At the DFT (PBEsol) level, ordered Co<sub>2</sub>AlSi<sub>1.5</sub>Ge<sub>0.5</sub> in Cm shows a volume per atom of 12.3 Å³ per atom.

At the DFT (PBEsol) level, GeSbTa in P4/nmm shows a volume per atom of 18.7 Å³ per atom.

At the HSE06+D3 level, Cl<sub>6</sub>HOs in C2/m shows a volume per atom of 25.2 Å³ per atom.

According to DFT (PBEsol), N<sub>3</sub>Sc<sub>2</sub>Zr in P-3m1 has a volume per atom of 11.3 Å³ per atom.

According to DFT (PBEsol), Pb2SnSTe2 in Cm has a volume per atom of 29.8 Å³ per atom.

According to rVV10, S<sub>8</sub>Si<sub>3</sub>Zr in P-3m1 has a volume per atom of 19.9 Å³ per atom.

At the SCAN+rVV10 level, AgAuK<sub>2</sub>Te<sub>4</sub>Zr in C222 shows a volume per atom of 32.0 Å³ per atom.

According to DFT (PBEsol), InMg<sub>2</sub>N in P6<sub>3</sub>/mmc has a volume per atom of 16.9 Å³ per atom.

At the optB86b-vdW level, Br<sub>2</sub>Sb<sub>2</sub>SeTe in Pm shows a volume per atom of 31.5 Å³ per atom.

According to SG4, CaRb<sub>2</sub>Sn in Cmcm has a volume per atom of 50.2 Å³ per atom.

According to SevenNet-l3i5 (machine-learned potential), ordered Zn<sub>0.5</sub>Hg<sub>0.5</sub>S<sub>0.75</sub>Se<sub>0.25</sub> in Pm has a volume per atom of 24.2 Å³ per atom.

At the PET-OMat-S (machine-learned potential) level, AuSb in P2<sub>1</sub>/m shows a volume per atom of 23.1 Å³ per atom.

At the HSE06 hybrid DFT level, Co<sub>2</sub>Mg<sub>3</sub>ScY in C2/m shows a volume per atom of 20.2 Å³ per atom.

According to MACE-MPA-0 (machine-learned potential), BaSb<sub>2</sub>Th in R-3m has a volume per atom of 38.0 Å³ per atom.

At the MACE-MPA-0 (machine-learned potential) level, NiSbTe in P2<sub>1</sub>3 shows a volume per atom of 21.3 Å³ per atom.

At the r2SCAN+rVV10 level, ordered NbSnTe<sub>0.5</sub>S<sub>2.5</sub>Se in Cm shows a volume per atom of 24.3 Å³ per atom.

At the r2SCAN meta-GGA level, As<sub>2</sub>FeHf<sub>2</sub>NiZr<sub>2</sub> in Pm shows a volume per atom of 17.4 Å³ per atom.

At the r2SCAN meta-GGA level, BaCaCdPAs in Cmc21 shows a volume per atom of 27.7 Å³ per atom.

At the rVV10 level, Re<sub>2</sub>S<sub>3</sub>Se<sub>3</sub>Ti in Cm shows a volume per atom of 19.9 Å³ per atom.

At the DFT (PBEsol) level, IrMgRuScZn<sub>2</sub> in P1 shows a volume per atom of 15.0 Å³ per atom.

At the HSE12 level, Ge<sub>2</sub>Rh<sub>6</sub>SnTi<sub>3</sub> in Immm shows a volume per atom of 14.3 Å³ per atom.

At the HSE06 hybrid DFT level, Na4CdAs2 in R-3m shows a volume per atom of 28.7 Å³ per atom.

At the r2SCAN+rVV10 level, In<sub>3</sub>ScZr<sub>3</sub> in P6<sub>3</sub>/m shows a volume per atom of 22.5 Å³ per atom.

According to HSE06 hybrid DFT, Cs<sub>2</sub>Ge<sub>2</sub>PbTe<sub>4</sub> in C2/m has a volume per atom of 38.0 Å³ per atom.

At the r2SCAN meta-GGA level, C<sub>3</sub>Nb<sub>2</sub>Zr in Immm shows a volume per atom of 11.8 Å³ per atom.

At the rVV10 level, ordered HfSe<sub>1.25</sub>Te<sub>0.75</sub> in Pm shows a volume per atom of 28.2 Å³ per atom.

According to DFT (PBEsol), Ir<sub>3</sub>Rh<sub>2</sub> in I4/mmm has a volume per atom of 13.8 Å³ per atom.

According to HSE06 hybrid DFT, Cd<sub>2</sub>Te<sub>3</sub>Zn in Cc has a volume per atom of 33.1 Å³ per atom.

According to r2SCAN+D3(BJ), Zr2ZnSi in Amm2 has a volume per atom of 18.1 Å³ per atom.

At the PET-MAD-S 1.6 (machine-learned potential) level, FPSr in Cmcm shows a volume per atom of 19.2 Å³ per atom.

At the r2SCAN meta-GGA level, GePd<sub>3</sub>PtSi<sub>2</sub>SnZr<sub>4</sub> in Cm shows a volume per atom of 19.6 Å³ per atom.

According to r2SCAN meta-GGA, AsBi<sub>5</sub>Y<sub>6</sub> in C2/m has a volume per atom of 30.4 Å³ per atom.